Computed values

Sr4NiRu3O12 (Im-3m) | r²SCAN+U | nearest neighbours (Ru–O) 1.91 Å | nearest neighbours (Ni–O) 2.02 Å | nearest neighbours (Sr–O) 2.78 Å
Y$_{3}$CoGe$_{7}$ (Amm2) | r²SCAN | nearest neighbours (Co–Ge) 2.26 Å | nearest neighbours (Ge–Ge) 2.58 Å | nearest neighbours (Y–Ge) 2.90 Å
FrPu$_{2}$F$_{8}$ (C2/m) | r²SCAN | nearest neighbours (Pu–F) 2.29 Å | nearest neighbours (Fr–F) 3.03 Å
Sc$_{2}$CuSn$_{6}$ (Cmmm) | r²SCAN | nearest neighbours (Cu–Sn) 2.72 Å | nearest neighbours (Sn–Sn) 2.94 Å | nearest neighbours (Sc–Sn) 3.13 Å
Na$_{5}$CaH$_{7}$ (Cmcm) | r²SCAN | nearest neighbours (Na–H) 2.22 Å | nearest neighbours (Ca–H) 2.24 Å
Zr$_{2}$SiAsS$_{2}$ (P$\bar{4}$m2) | r²SCAN | nearest neighbours (Si–As) 2.57 Å | nearest neighbours (Zr–S) 2.72 Å
Mn$_{3}$V$_{2}$Si$_{3}$O$_{12}$ (P$\bar{1}$) | r²SCAN+U | nearest neighbours (Si–O) 1.64 Å | nearest neighbours (V–O) 1.99 Å | nearest neighbours (Mn–O) 2.26 Å
Zr2V2FeCo (Amm2) | r²SCAN | nearest neighbours (V–Fe) 2.43 Å | nearest neighbours (V–V) 2.49 Å | nearest neighbours (Fe–Co) 2.51 Å | nearest neighbours (Zr–Co) 2.84 Å